Simulation summary

* tetragonal Ca4In5La (P4/mmm): r²SCAN width of hyperbolic range 0.00 eV, mean interband ε2 from 800 to 2500 nm 24